Computed values

Formula & Space group & System & Method & Remark & Result & experiment \\
\hline
Mn₂Cd₃O₅ & P1̄ & - & PBE+U & - & lattice parameter a 4.689 angstrom; unit-cell edge length b 5.705 angstrom; unit cell dimension c 5.741 angstrom & - \\
CoW₆Mo & P6̄m2 & - & DFT-r2SCAN & - & average DOS within approximately ±0.2 eV of the Fermi level 1.055 states/eV per atom; electron spin polarization in an energy window around E_F -25.88 %; maximum local spin moment 1.649 μB & - \\
NbCu & Pm3̄m & - & PET-OMat-S (machine-learned potential) & without LO-TO splitting & highest phonon wavenumber at q = 0 (without LO–TO splitting) 165 1/cm & - \\
SnTi₃S₈ & P4̄m2 & - & SCAN & doubtful: the gap is so narrow that the bands may be crossed or inverted & computed min. direct gap 0.021 eV & - \\
SnNiSe & P2₁3 & (111) plane strained biaxially by -3%, remaining dimensions unchanged & DFT-PBE & - & computed VBM–CBM gap 0.00 eV & - \\
21R-SiC & - & - & r2SCAN+rVV10 & doubtful: it includes the strain energy of another functional's geometry & relative energy E_rel (reference: P63mc structure) -0.71 meV/atom & - \\
InNaI₂O₆ & Pc & (001)-plane biaxial strain: -0.75% & DFT-PBEsol & - & lattice parameter a 5.917 angstrom; unit-cell edge length b 11.15 angstrom; unit cell dimension c 8.750 angstrom; mass density 3.809 g/cc; average nearest-neighbor distance 1.921 angstrom; minimum first-shell coordination distance d_min of In 1.938 angstrom & - \\
HfZr2Nb2N5 & Immm & - & DFT-PBEsol & - & average DOS within approximately ±0.2 eV of the Fermi level 0.391 states/eV per atom & - \\
TaVS5 & Pm & at 0.5 GPa & SCAN & - & net magnetic moment μ 0.01 μB per atom & - \\
magnetite (Fe₃O₄) & Fd3̄m & under 4 GPa & DFT-PBE & - & average DOS within approximately ±0.4 eV of the Fermi level 0.442 states/eV per atom; electron spin polarization in an energy window around E_F -74.29 %; maximum local spin moment 3.341 μB & Fe3O4 (Fd-3m) at ambient pressure: ordered moment = 3.82 μB (for Fe, A site, polarized neutron diffraction) \\
zinc-blende GaAs & - & +1.5% uniaxial strain parallel to [110] & DFT-PBEsol & doubtful: the gap is so narrow that the bands may be crossed or inverted & computed VBM–CBM gap 0.03 eV & unstrained GaAs (F-43m): band gap = 1.42 eV (300 K, bulk) \\
TiGeO₄ & F4̄3m & - & rSCAN & - & atomic volume 22.7 Å^3/atom & - \\